1. anatase titanium(IV) oxide, Se(O): DFT (r2SCAN) distance from the Se atom to its nearest neighbour, O (charge +4) 1.78 Å, displacement of the Se atom from the lattice site (charge +4) 1.81 Å